First-principles data

compound & symmetry & functional & average volume per atom [Å³/atom] \\
\hline
Fe2CoAs3 & Pm & PBE & 13.4 \\